According to RPBE//PBE0-D3(BJ), the gas-phase reaction Al(N(CH3)2)2(dmap) → AlH(N(CH3)2)(dmap) + CH3NCH2 (dmap: 1-dimethylamino-2-propoxide) (remark: the same calculation in ωB97M-V missed its lab check on main-group barriers) has a transition-state enthalpy relative to reactants at 298 K, one step of 191.2 kJ/mol. According to rev-vdW-DF2, the dissociation of adsorbed Al(CH₃)₂ClF into adsorbed Al(CH₃)ClF and CH₃ on the Al-terminated Al₃Ta(110) surface (remark: this method puts whole depositions too far uphill) has a reaction energy with each species adsorbed separately of -0.22 eV. According to transition-state theory on ωB97M-V//r2SCAN+rVV10, H2 adsorbed on amorphous SiO2 with 4.1 OH per nm², carrying the product of O-H* + Ru(tmm)(CO)3 → O-Ru(CO)3(tmm·H)* (1.45 nm² cell, gas at 10 Pa) (remark: not checked against measurements; one patch of a glass that a learned potential made; the slab has a lower form) has a log10 of the equilibrium fractional coverage by the intact molecule at 250 °C, ignoring reactions of -7.9. According to r2SCAN+rVV10, the reaction Hf(NEtMe)4 → Hf(NEtMe)3* + NEtMe* (Hf(NEtMe)4 = tetrakis(ethylmethylamido)hafnium) at a full inhibitor layer of butylphosphonic acid (bound by BuPO3H2 → PC4H10O3* + ½ H2; 5.4 per nm²), less one molecule per cell, on pristine W(110) (1.48 nm² cell) (remark: not checked against measurements; a surface atom is drawn up, over an unknown barrier; from a constrained structure, not a true saddle; its electronic state is in doubt; the inhibitors move aside, over an unknown barrier; the reference layer relaxed to a lower form) has an ETS relative to the separated reactants of 11.20 eV, an ETS − EIS, with the adsorbed state as initial state (IS) of 11.91 eV and a shift of the transition-state energy by the inhibitor, inhibited less uninhibited surface, each at its best site of 14.47 eV. At the optB88-vdW on rev-vdW-DF2 geometries level, an ordered monolayer of the carboxylic acid C3H6O2 (R-COOH → RCOO* + ½ H2, R = ethyl) on bare TiN(100) (3.74 molecules per nm², 1 per cell) (remark: not checked against measurements; noisy by about 0.05 eV) shows a φ (uncoated substrate) of 3.20 eV. According to ωB97M-V//ωB97X-D3(BJ), gaseous Ge(CH2tBu)Cl3 (name: trichloro(neopentyl)germane) has a C 2p character of the orbital vacated on vertical ionization of 48 %, a Cl 3p character of the orbital vacated on vertical ionization of 37 %, a H 1s character of the orbital vacated on vertical ionization of 6 % and a r.m.s. radius of the orbital that loses an electron on vertical ionisation of 2.5 Å. At the HSE06//r2SCAN+rVV10 level, 4H-SiC(0001), with one H on each top Si atom, after adsorbing 12.2 O per nm² (0.98 nm² cell) (remark: a rebuilt layer, which a real surface needn't reach; on the hexagonally stacked one of this polytype's two terraces; r2SCAN+rVV10 missed its lab check on level shifts) shows a vacuum level shift relative to the unmodified surface, referenced to the electrostatic potential deep in the slab of -2.26 eV. According to scalar-relativistic r2SCAN, a pair of neutral H and Ti atoms in vacuum (lowest electronic state found, spin-unrestricted) has a twice the total spin projection (2S_z) at 0.05 Å of 5, a twice the total spin projection (2S_z) at 0.07 Å of 5, a twice the total spin projection (2S_z) at 0.1 Å of 5, a twice the total spin projection (2S_z) at 0.125 Å of 5, a twice the total spin projection (2S_z) at 0.15 Å of 5 and a twice the total spin projection (2S_z) at 0.2 Å of 3. At the transition-state theory on rev-vdW-DF2//r2SCAN+rVV10 level, the reaction C5HF6O2* + H2 → Hhfac + H* at a full inhibitor layer of hexafluoroacetylacetone (enol) (bound by Hhfac → C5HO2F6* + ½ H2; 2.5 per nm²) on pristine Ru(0001) (1.57 nm² cell, gas at 10 Pa) (remark: r2SCAN+rVV10 missed its lab check on layers' densities and losses; the adsorbed molecule has a nearly broken bond; with estimated vibrations) shows a base-10 logarithm of the unimolecular rate constant from the adsorbed state in s⁻¹ at 250 °C of 8.4. According to transition-state theory on rev-vdW-DF2//r2SCAN+rVV10 (no better than guessing on published processes), the initial uptake of tricarbonyl(trimethylenemethane)ruthenium after the inhibitor trimethoxy(propyl)silane (100 Pa; a layer with a one-molecule gap in each cell wherever it stays) on clean Ru(0001) vs. AlN(0001) with 75% of the surface Al atoms terminated by NH₂ and 25% by NH₃ (precursor at 10 Pa) (remark: this method missed its lab check on sticking probabilities; first steps on ideal surfaces, not a film's selectivity; this approach missed its lab check on selectivity; uptake on AlN may be too low; uptake on Ru(0001) may be too high) has a log10 of the uptake selectivity for Ru(0001) over AlN (ratio of rates) at 150 °C of 20.4, a log10 of the uptake selectivity for Ru(0001) over AlN (ratio of rates) at 250 °C of 17.3 and a log10 of the uptake selectivity for Ru(0001) over AlN (ratio of rates) at 350 °C of 15.1. At the HSE06 level, a Si vacancy with added 3 H near the interface of SiO2 on Si(001) (model 3) (3.4 Å into the Si from interface 1) (remark: one site in one model) shows a total spin magnetisation in charge state -1 of 0.00 Bohr magnetons. At the r2SCAN + T-matrix and Boltzmann transport level, Mg_Hf in m-HfO₂ (charge -2, no free-carrier scattering, 1e20 defects/cm³) (remark: this method missed its lab check on dopants that give free carriers; the defect's scattering is probably a little low; the host's anharmonic force constants fit less well than usual) shows a mean phonon-defect scattering rate τ⁻¹ at 1.5 THz from the force-constant perturbation VK alone of 8.2 ns⁻¹, a mean phonon-defect scattering rate τ⁻¹ at 2 THz from the force-constant perturbation VK alone of 76 ns⁻¹, a mean phonon-defect scattering rate τ⁻¹ at 3 THz from the force-constant perturbation VK alone of 83 ns⁻¹, a mean phonon-defect scattering rate τ⁻¹ at 4 THz from the force-constant perturbation VK alone of 62 ns⁻¹, a mean phonon-defect scattering rate τ⁻¹ at 6 THz from the force-constant perturbation VK alone of 79 ns⁻¹ and a mean phonon-defect scattering rate τ⁻¹ at 8 THz from the force-constant perturbation VK alone of 73 ns⁻¹. At the HSE06 level, Si on Mo's site in a stack of monoclinic HfO2(010) between Mo(110) electrodes with 5.6 more O per nm² (in the electrode's outer plane at interface 1, at a site bonded to 9 Mo + 2 O, 9.4×10¹³ per cm²) (remark: one site in one model; includes another atom's leaving its site) shows a Bader partial charge of Si of -0.38 e. According to HSE06, substitutional oxygen on the inner nitrogen sublattice of a free-standing WSi₂N₄ monolayer (remark: not checked against measurements) has a formation energy when neutral (from O2 gas and N2 gas) of 0.07 eV. At the PBEsol ΔSCF on r2SCAN+rVV10 geometries level, an O atom (bonded to H and C, and to Mo of the surface; donating an H bond to O) of intact adsorbed acetylacetone (enol) on bare Mo(110) surface (coverage 0.89 per nm²) (remark: its lab check passed, but had no case like this) shows a binding energy of the O 1s photoemission line (zero at the Fermi level, calibrated using one measured line) of 532.83 eV. According to r2SCAN+rVV10, perovskite CaTiO3 with 1 Nb for Ti and 1 N for O in 8 formula units (lowest arrangement found, stress-free, space group P1, pseudocubic axes a ≤ b ≤ c) (remark: not checked against measurements; functionals disagree on how polar it is; includes local shifts around the defects) has an average Ti polar off-centering along a of 0.028 Å, a mean Ti polar displacement along the b axis of 0.028 Å and a mean Ti polar displacement along the c axis of 0.062 Å.